- α-cristobalite SiO2(101) with 2.4 OSiMe3 and 2.4 OH per nm², etch step (*O)Si(CH3)3 + HCl(g) → *OH + SiCl(CH3)3(g) (HCl breaking the last Si-O back bond), 1.63 nm² cell: r2SCAN+rVV10 length of the new O-H bond in the product 0.96 Å